r²SCAN run on cubic ordered Hg0.25Cd0.75Te [P-43m, cubic] finished: bulk modulus B0 = 40 GPa
r²SCAN run on orthorhombic Cu3InO6 [Cmmm, orthorhombic] finished: formation enthalpy = -0.89 eV atom⁻¹
r²SCAN run on tetragonal ordered ZnSe0.2S0.8 (101) [I-4m2, tetragonal] finished: E_surf = 0.61 J/m²
r²SCAN run on orthorhombic KZnScTe3 [Cmcm, orthorhombic] finished: bulk modulus B0 = 23 GPa
r²SCAN run on monoclinic La3Pd4Zn7 [C2/m, monoclinic] finished: bulk modulus B0 = 89 GPa
HSE run on Ag2MgGeTe4 [I-4] finished: computed Eg^dir = 1.09 eV
r²SCAN run on CaZn(AsO4)(OH) [P212121] finished: formation enthalpy = -1.97 eV atom⁻¹
r2SCAN+rVV10 run on tetragonal Tl2SnTeSe4 [I4/mcm, tetragonal] finished: bulk modulus B0 = 31 GPa
r2SCAN+rVV10 run on β-GeS2 [P21/c, monoclinic] finished: density = 2.93 g/cm^3, energy relative to competing phases = 8 meV/atom, E_coh = 3.80 eV atom⁻¹ [experimental value: density 2.935 g/cm³ (α (high-temperature form)); GeS2 (phase not stated): cohesive energy 3.63 eV per atom (heats of formation)]
r2SCAN+rVV10 run on tetragonal Ag2HgSiS4 [I-42m, tetragonal] finished: bulk modulus B0 = 67 GPa
HSE run on tetragonal ordered CuGa0.5Al0.5Se2 [I-4, tetragonal] finished: volume = 22.1 Å³ per atom
Boltzmann equation in the hybrid HSE06 run on Sm2MgPtO6 [P21/c] finished: coherence (tunnelling) conductivity normalised to total κL at 300 K (HSE06 + BTE) = 5.93 %, highest-to-lowest directional ratio of lattice thermal conductivity κl at 300 K obtained by solving the BTE with HSE06 = 1.10, HSE06 lattice thermal conductivity along the least conductive direction at 300 K = 5.27 W m⁻¹ K⁻¹, average fractional linewidth Γ/ω at T = 300 K from the HSE06 phonon BTE = 2.07 %, mean phonon thermal conductivity at 300 K from Boltzmann transport with the HSE06 hybrid functional = 5.57 W m⁻¹ K⁻¹
r2SCAN+rVV10 run on beta-Nb2N finished: computed bandgap energy = 0.00 eV [experimental value: Nb2N (hexagonal, P63/mmc): band gap 0 eV (a metal, no gap)]
r²SCAN run on β-NaVO3 finished: high-frequency dielectric constant ε∞ (r2SCAN) = 3.26
r²SCAN run on cubic Cu7Ge [Fm-3m, cubic] finished: bulk modulus B0 = 154 GPa
r²SCAN run on tetragonal Sr5Mn5O13 [P4/m, tetragonal] finished: density = 5.44 g/cm^3, energy relative to competing phases = 8 meV/atom, E_coh = 5.31 eV atom⁻¹
HSE06+D3 run on triclinic KCrO3F [P1, triclinic] finished: volume = 15.9 Å³ per atom
AMSET without the carriers' screening of phonons (r2SCAN's bands fitted to HSE06's, with spin-orbit coupling) run on CuCdAlS3 [Cm] finished: fraction of electron scattering due to polar phonons in the pure crystal at 900 K = 95 %, thermoelectric power factor (PF) anisotropy ratio, best/worst axis, with electron doping optimised for the best axis (AMSET, T = 900 K) = 1.3, peak n-type thermoelectric power factor S²σ at 900 K along the most favorable axis, from AMSET = 5.8 μW/(cm K²), electrical conductivity σ calculated with AMSET for 10¹⁹ cm⁻³ electron doping at 900 K = 60 S/cm, AMSET carrier mobility at an n-type doping level of 10¹⁹ cm⁻³ and T = 900 K = 37 cm2/V·s
r²SCAN run on orthorhombic CaAu10Al2 (011) [Fmmm, orthorhombic] finished: E_surf = 0.85 J/m²
r2SCAN+rVV10 run on rhombohedral InAsTe3 [R3m, rhombohedral] finished: volume = 29.9 Å³ per atom
r2SCAN+rVV10 run on SrRhP [P21/c] finished: formation enthalpy = -1.10 eV atom⁻¹
r2SCAN+rVV10 run on cubic Tl3TaSe4 (110) [I-43m, cubic] finished: E_surf = 0.26 J/m²
r²SCAN run on Cr3Si-type Zr3Hg (211) finished: E_surf = 1.80 J/m²
r²SCAN run on CaZn7O8 [P3m1] finished: dh = 1.2 pC/N, minimum principal strain per unit electric field along the polar axis = -7.5 pC/N, largest shear piezoelectric strain constant = 22.0 pC/N, k²_max (thickness-shear mode) = 18.9 %
derived from the Bethe-Salpeter equation (on r2SCAN's bands, from G0W0's gap), with any spin-orbit correction run on monoclinic TiO(SO4) [C2/c, monoclinic] finished: spin-orbit-corrected transition energy of the lowest dipole-allowed exciton = 3.65 eV
r2SCAN+rVV10 run on zinc-blende CaSe finished: lowest zone-center optical phonon frequency = 210 cm⁻¹, maximum zone-center phonon frequency with LO-TO splitting = 268 cm⁻¹, mean polar phonon frequency = 210 cm⁻¹
r2SCAN+rVV10 run on trigonal ordered MoTe0.5Se1.5 (11-20) [P3m1, trigonal] finished: E_surf = 1.67 J/m²
HSE06 with spin-orbit coupling where it matters, averaged at 300 K, over all directions run on triclinic PtSi3P2 [P1, triclinic] finished: average effective mass of holes with the HSE06 hybrid functional = 0.38 mₑ
r²SCAN run on orthorhombic Sr2Pt2Cu [Immm, orthorhombic] finished: net magnetic moment μ = 0.00 μ_B/atom
DD-RSH-CAM with spin-orbit coupling run on orthorhombic Zn2AlO2N [Cmc21, orthorhombic] finished: computed bandgap energy = 4.40 eV
r2SCAN+rVV10 run on orthorhombic MgAu2 [Pnma, orthorhombic] finished: ωp,a = 6.82 eV, ωp (E ∥ b) = 7.30 eV, plasma energy along the c direction = 6.99 eV, free-carrier plasma frequency along the direction where it is highest = 7.30 eV
r2SCAN+rVV10 run on trigonal HgNb6Te8 [P-3, trigonal] finished: density = 8.09 g/cm^3, energy relative to competing phases = -6 meV/atom, E_coh = 4.63 eV atom⁻¹, electronic DOS g(EF) = 0.42 per eV per atom